DFT results

Crystal & Case & Theory & Remark & Stable charge with the Fermi level at the VBM of Si [e] & Stable charge with the Fermi level at the CBM of Si [e] \\
\hline
nitrided SiO2/Si(110) system & Si dangling bond (backed by three Si, a centre of the Pb family) near the interface, distance from interface 2 into the Si: 1.0 Å & HSE06 & one site in one model; shallow levels aren't counted & 1 & -1 \\